Compound  Symmetry  Functional  Calculated E_gap [eV]
RhNbSe2Te2  No. 6  LDA+SOC  0.00